amorphous phase of InGaZnO₄ (3 K/ps quench), O atom (bonded to 1 Ga and 3 Zn; 2.93 Å from the defect) at an O vacancy (charge 0; the missing O was bonded to 2 Ga and 2 Zn; nearest metals Ga at 1.5 Å, Zn at 1.8 Å, Zn at 1.9 Å, Ga at 2.4 Å and Zn at 3.5 Å) / HSE06 on r2SCAN geometries (remark: such values missed their lab check; a learned potential made the glass) / ¹⁷O C_Q: -4.05 MHz